Calculated properties

- tetragonal ZnCdGeSe4 (I-4, tetragonal): GGA-PBEsol formation enthalpy -0.45 eV atom⁻¹
- beta-diplatinum silicide: GGA-PBEsol formation enthalpy -0.67 eV atom⁻¹ [measured: Pt2Si (I4/mmm): formation enthalpy = -213 kJ/mol, or -0.737 eV/atom (298 K)]
- monoclinic TaB3 (C2/m, monoclinic): r2SCAN+rVV10 formation enthalpy -0.47 eV atom⁻¹
- rhombohedral In4AlPAs4 (R3m, rhombohedral): GGA-PBEsol formation enthalpy -0.23 eV atom⁻¹
- monoclinic TaVC (Cm, monoclinic): PET-OMat-S (machine-learned potential) formation enthalpy -0.50 eV atom⁻¹
- cubic IrPt3Si8 (Pm-3m, cubic): MACE-MPA-0 (machine-learned potential) formation enthalpy -0.45 eV atom⁻¹
- orthorhombic AlB3P2Sb2 (Cmm2, orthorhombic): GGA-PBEsol formation enthalpy 0.20 eV atom⁻¹
- Rb2CdZn2O4 (C2/m): DFT-LDA (remark: doubtful: it includes the strain energy of another functional's geometry) formation enthalpy -1.50 eV atom⁻¹
- orthorhombic Ti3Mo (Immm, orthorhombic): PET-OMAD-S (machine-learned potential) formation enthalpy -0.05 eV atom⁻¹
- Ta3Pd (Cmmm): HSE06 hybrid DFT formation enthalpy -0.20 eV atom⁻¹
- orthorhombic La2Ir (Pnnm, orthorhombic): BLYP formation enthalpy -0.77 eV atom⁻¹
- tetragonal LiZn2GaMg (I-4m2, tetragonal): AM05 formation enthalpy 0.02 eV atom⁻¹
- Ta2Nb3HfC6 (P3m1): HSE06 hybrid DFT (remark: doubtful: it includes the strain energy of another functional's geometry) formation enthalpy -0.78 eV atom⁻¹
- monoclinic LiTa2NbO8 (C2, monoclinic): r2SCAN meta-GGA formation enthalpy -2.98 eV atom⁻¹
- Cs2ZrBr3Cl3 (P1): r2SCAN meta-GGA formation enthalpy -2.18 eV atom⁻¹
- orthorhombic La6Tl3In (Pmm2, orthorhombic): GGA-PBEsol formation enthalpy -0.38 eV atom⁻¹
- tetragonal Rh3Sn (I4/mmm, tetragonal): rSCAN formation enthalpy -0.28 eV atom⁻¹
- monoclinic Ba4SbI2Cl3 (Cm, monoclinic): PET-OMat-S (machine-learned potential) formation enthalpy -2.06 eV atom⁻¹
- RbAgF2 (R-3m): r2SCAN meta-GGA formation enthalpy -1.97 eV atom⁻¹
- trigonal HfVInC (P-3m1, trigonal): r2SCAN+D3(BJ) formation enthalpy -0.61 eV atom⁻¹
- orthorhombic BaCa5HfO8 (Immm, orthorhombic): HSE06 hybrid DFT formation enthalpy -3.04 eV atom⁻¹
- orthorhombic BaLu2O4 (Cmcm, orthorhombic): GGA-PBEsol formation enthalpy -3.32 eV atom⁻¹
- tetragonal Y4RuAg3 (P4/mmm, tetragonal): GGA-PBEsol formation enthalpy -0.34 eV atom⁻¹
- NbRuIrCu (Pmmm): vdW-DF-C09 formation enthalpy -0.22 eV atom⁻¹
- Mg2InGa (P4/mmm): SevenNet-l3i5 (machine-learned potential) formation enthalpy -0.10 eV atom⁻¹
- BeHg4S4Se (R3m): GGA-PBEsol formation enthalpy -0.27 eV atom⁻¹
- rhombohedral In7P2As2Sb3 (R3m, rhombohedral): rev-vdW-DF2 (remark: doubtful: it includes the strain energy of another functional's geometry) formation enthalpy -0.09 eV atom⁻¹
- orthorhombic LaCuAl (Imm2, orthorhombic): PET-OMat-S (machine-learned potential) formation enthalpy -0.36 eV atom⁻¹
- Ba4MgSe5 (R-3m): HSE06 hybrid DFT formation enthalpy -2.04 eV atom⁻¹
- W2IrPt (Pmm2): vdW-DF-cx formation enthalpy -0.30 eV atom⁻¹
- tetragonal RuPt2Li (P4/mmm, tetragonal): DFT-LDA (remark: doubtful: it includes the strain energy of another functional's geometry) formation enthalpy -0.18 eV atom⁻¹
- Cu2CdSnSe2Te2 (Fmm2): rSCAN (remark: doubtful: it includes the strain energy of another functional's geometry) formation enthalpy -0.34 eV atom⁻¹